Simulation summary

NbP (space group I4_1md), (110)-oriented surface, 5.9 Å thick; WC; WF 3.86 eV
ScGe2SbTe5 (space group P3m1), lead substituting for antimony, substitution level 1/4; DFT-LDA (remark: doubtful: it includes the strain energy of another functional's geometry); ΔE_sub -0.34 eV